We ran r2SCAN+rVV10 on Mo(CO)6 adsorbed on a full inhibitor layer of methanesulfonic acid (bound by MeSO3H + OH* → CH3SO3* + H2O; 3.4 per nm²), less one molecule per cell, on amorphous SiO2 with 4.1 OH per nm² (1.45 nm² cell) (remark: not checked against measurements; one patch of a glass that a learned potential made; the slab has a lower form) and found that its molecular adsorption energy (negative if bound) is -0.88 eV.
When (1-ethyl-1,4-cyclohexadiene)(ethylbenzene)ruthenium adsorbed on a full inhibitor layer of 3-hexyne (bound by hexyne → C6H9* + ½ H2; 2.8 per nm²), less one molecule per cell, on clean TiN(100) surface (surface cell area 1.78 nm²) is calculated with rev-vdW-DF2//r2SCAN+rVV10 (remark: not checked against measurements), the molecular adsorption energy (negative if bound) is -0.86 eV.
We ran ωB97M-V//r2SCAN+rVV10 on butanoic acid adsorbed on amorphous Si3N4 with 4.3 NH2 and 4.3 NH per nm² (1.16 nm² cell) (remark: not checked against measurements; one patch of a glass that a learned potential made; the slab has a lower form) and found that its molecular adsorption energy (negative if bound) is -1.08 eV.
We ran r2SCAN+rVV10 on bis(ethylcyclopentadienyl)ruthenium adsorbed on a full inhibitor layer of benzaldehyde (bound by benzaldehyde → C7H5O* + ½ H2; 2.5 per nm²) on clean Ru(0001) surface (surface cell area 1.57 nm²) (remark: not checked against measurements) and found that its molecular adsorption energy (negative if bound) is -1.03 eV.
When methanethiol adsorbed on amorphous HfO2 with 6.7 OH per 100 Å² of surface (surface cell area 1.19 nm²) is calculated with HSE06-D3(BJ)//r2SCAN+rVV10 (remark: not checked against measurements; one patch of a glass that a learned potential made), the molecular adsorption energy (negative if bound) is -0.95 eV.
We ran r2SCAN+rVV10 on tetrakis(tert-butoxo)hafnium adsorbed on a full inhibitor layer of 3-hexyne (bound by hexyne → C6H9* + ½ H2; 3.4 per nm²), less one molecule per cell, on clean W(110) surface (surface cell area 1.48 nm²) (remark: not checked against measurements) and found that its molecular adsorption energy (negative if bound) is -1.07 eV.
When H2 adsorbed on a full inhibitor layer of bis(dimethylamino)dimethylsilane (bound by SiMe2(NMe2)2 + H* → SiC4H12N* + C2H7N; 1.8 per nm²) on amorphous Al2O3 with 7.2 OH per 100 Å² of surface (surface cell area 1.11 nm²) is calculated with optB88-vdW//r2SCAN+rVV10 (remark: r2SCAN+rVV10 missed its lab check on layers' densities and losses; one patch of a glass that a learned potential made; the slab has a lower form), the molecular adsorption energy (negative if bound) is -0.11 eV.
We ran rev-vdW-DF2//r2SCAN+rVV10 on hydridodimethylaluminium adsorbed on bare Cu(111) (0.88 nm² cell) (remark: this method missed its lab check on desorption) and found that its molecular adsorption energy (negative if bound) is -1.38 eV.